crystal & space group & functional & result \\
\hline
SnCa₃Sr₃S₈ & R-3m & DFT-r2SCAN & mh* (harmonic average over directions) 0.638 m₀ \\
ordered SrLiSi₀.₅Ge₀.₅ & P4mm & MACE-MPA-0 (machine-learned potential) & bulk modulus 26 GPa \\